Computed values

WCo2Pt (I-4m2, No. 119) was studied in r2SCAN, where its unit-cell parameter a equals 3.708 Å and its c-axis lattice parameter equals 7.576 Å.

CdHg2Zn2Te5 (R3m, No. 160) was studied in Stillinger-Weber (force field), where its second-order elastic constant C44 equals 14.46 GPa, its ν_VRH equals 0.333, its polycrystalline longitudinal sound velocity equals 3.236 km/s, its vt (polycrystal) equals 1.619 km/s and its Debye temperature from elastic constants equals 171.3 K.

Br replacing Cl (next to 1 Na and 1 Sc) in NaScIn2Cl6 (R3, No. 146) (1 in 18) was studied in vdW-DF3-opt1 (remark: doubtful: it includes the strain energy of another functional's geometry), where its energy of substitution equals 0.37 eV.

Within rSCAN, Ga substituting for Mg (site 2 of 2) in beta-MgMoO4 (C2/m) (25% Ga) is found to have a total spin moment ms of the cell of 1 μB and a max. atomic spin moment ms of 0.274 μB.